Simulation summary

formula	system	functional	remark	integral adsorption energy per N atom relative to gaseous NH3 − 3/2 H2, negative if exothermic [eV]
atomic N adlayer on the Si-terminated IrSi(011) surface	b < a < c, N coverage 5.1 nm⁻²	r2SCAN+rVV10 on rescaled rev-vdW-DF2 geometries	the same calculation in rev-vdW-DF2 missed its lab check on pure metals; the layer reconstructs the surface, and other reconstructions may be lower; metastable, as a structure with two adatoms bonded lies lower	1.70